{"formula": "niobium monophosphide", "sg": "I4_1md, No. 109", "case": "(110) face, 3.5 Å thick film", "xc": "WC", "vacuum work function [eV]": 4.17}